r²SCAN run on ordered GaAs0.4P0.6 in I-4m2, no. 119 finished: formation energy from the elements = -0.49 eV per atom
MACE-MPA-0 (machine-learned potential) run on ordered Mg2SnS1.5Se1.5 in Cm, no. 8 finished: G_VRH = 23.59 GPa, E_VRH = 61.08 GPa, ν (Hill average) = 0.294, isotropic aggregate VP = 4.413 km s⁻¹, polycrystalline shear wave velocity = 2.382 km s⁻¹, ΘD (elastic) = 281.6 K
GGA-PBEsol run on Pt2In in P63/mmc, no. 194, at 15 GPa finished: V/N = 15.6 Å3/atom
HSE run on ordered Mg0.8Zn0.2S0.2Se0.8 in P1, no. 1, -2% uniaxial strain along [001] finished: calculated min. direct gap = 3.455 eV, hole conductivity effective mass (directional harmonic mean) = 0.572 m_e, strain-induced change in total energy = 1.773 meV/atom, σ_uniaxial (tensile > 0) = -1.077 GPa
rev-vdW-DF2 run on Sb2Ga2Se3Te3 in P2/m finished: electronic DOS in a window of about ±0.2 eV centered on the Fermi energy = 0.357 states/eV per atom
GGA-PBEsol run on Ta3Fe2Au in P4/mmm, no. 123 finished: electronic DOS in a window of about ±0.2 eV centered on the Fermi energy = 0.933 states/eV per atom, G_VRH = 80.38 GPa, E_VRH = 216.5 GPa, single-crystal elastic constant C11 = 376.9 GPa, single-crystal elastic constant C12 = 146.6 GPa, single-crystal elastic constant C13 = 185.8 GPa
HSE run on BaYSi4 in P6/mmm (remark: doubtful: it includes the strain energy of another functional's geometry) finished: formation energy from the elements = -0.45 eV per atom
r²SCAN run on B2 TiPt in Pm-3m, no. 221 finished: electronic DOS in a window of about ±0.2 eV centered on the Fermi energy = 1.279 states/eV per atom, mean Fermi velocity ⟨vF⟩ = 4.180 10⁵ m/s, relative total energy (Pmma phase taken as zero) = 163.7 meV/atom